First-principles data

At the DD-r2SCAN level, a F–Zr defect pair (F_O–Zr_Hf) in o-hafnium oxide (Pca2_1, No. 29) (lowest formation energy configuration for each q) (remark: not checked against measurements) shows a defect relaxation volume for q = 0 of 3.8 Å3.